Calculated properties

Crystal & Space group & Method & Result \\
\hline
C$_{12}$H$_{18}$N$_{2}$O$_{4}$ & P$\bar{1}$ & r2SCAN+rVV10 & average Bader charge of C 0.41 e; average Bader charge of H 0.12 e; average Bader charge of O -1.25 e; average Bader charge of N -1.09 e \\
Nb$_{3}$LaBa$_{4}$O$_{12}$ & Fmm2 & r2SCAN & average Bader charge of Ba 1.58 e; average Bader charge of La 2.03 e; average Bader charge of Nb 2.60 e; average Bader charge of O -1.35 e \\